First-principles data

Crystal & Case & Theory & Remark & Result \\
\hline
CH3N(C)CH2CH2N on Al/Ni-terminated NiAl(110) & - & optB88-vdW//rev-vdW-DF2 & the same calculation in rev-vdW-DF2 missed its lab check & formation energy taking CH4(g), NH3(g) and H2(g) as reference states 4.34 eV \\
CH2CHCHCH adsorbed on Al-terminated θ-CuAl2(001) & - & rev-vdW-DF2 & this method missed its lab check & energy of formation from CH4(g) and H2(g) 3.53 eV \\
cyclo[CH(O)CHCHCHCHCHCHCH] adsorbed on Cu(111) & - & rev-vdW-DF2 & this method missed its lab check & formation energy taking H2O(g), CH4(g) and H2(g) as reference states 10.07 eV \\
an O vacancy near the interface of amorphous Al2O3 on bixbyite In2O3(001) & 1.2 Å into the amorphous Al2O3 from interface 1, at a site bonded to 2 Al + 1 In, Fermi level at the VBM of bixbyite In2O3, against O2 molecules & HISS & one site in one model; a lower structure may be missing; not checked against measurements & formation energy of the +2 charge state -3.24 eV \\
SiH2I adsorbed on silicon-terminated CoSi2(111) after deposition of 16.1 at./nm² of silicon & simulation cell of 1.12 nm² in the surface plane & r2SCAN+rVV10//rev-vdW-DF2 & the same calculation in rev-vdW-DF2 missed its lab check on clean surfaces & formation energy taking SiH4(g), HI(g) and H2(g) as reference states -1.64 eV; coverage-induced change in adsorption energy from the clean surface (positive if weaker) 0.32 eV \\
F on O's site in amorphous In-Ga-Zn oxide (In:Ga:Zn = 1:3:6) & at an O site originally bonded to Ga at 1.87 Å, Zn at 1.97 Å, Zn at 2.05 Å, Zn at 2.05 Å, Fermi level at the conduction band minimum, against ½F2 and ½O2 & HSE & a learned potential made the glass; not checked against measurements; one site in one model; includes a lasting rearrangement of the glass & energy required to form the defect in charge state +1 -0.62 eV \\
SiClF/RuSi(110) (CsCl-type, Ru/Si-terminated) & - & rev-vdW-DF2 & this method missed its lab check & formation energy relative to HF(g), SiH4(g), HCl(g) and H2(g) -3.07 eV \\
SiI on Co/Si-terminated CoSi(100) & - & RPBE//rev-vdW-DF2 & the same calculation in rev-vdW-DF2 missed its lab check; some starts fell apart, so it may be short-lived & formation energy taking SiH4(g), HI(g) and H2(g) as reference states -1.31 eV \\
SiH(CH3)2 adsorbed on Mo(110) & - & r2SCAN+rVV10//rev-vdW-DF2 & the same calculation in rev-vdW-DF2 missed its lab check & formation energy taking CH4(g), SiH4(g) and H2(g) as reference states -1.42 eV \\
molecular N2 trapped interstitially in an amorphous In/Ga/Zn oxide, In:Ga:Zn = 2:2:1 & adjacent to a void, where the charge 0 state is an N2 molecule with no metal bound to either N, Fermi energy at the conduction band edge, relative to gaseous N2 & HISS & a learned potential made the glass; not checked against measurements; without dispersion; one site in one model & energy required to form the defect in charge state 0 1.34 eV \\
CH2 adspecies on the Si termination of NbSi2(10-12) & - & RPBE//rev-vdW-DF2 & the same calculation in rev-vdW-DF2 missed its lab check & energy of formation from CH4(g) and H2(g) 0.91 eV \\
C2 on the (211) surface of iridium & - & optB88-vdW//rev-vdW-DF2 & the same calculation in rev-vdW-DF2 missed its lab check & energy of formation from CH4(g) and H2(g) 2.62 eV \\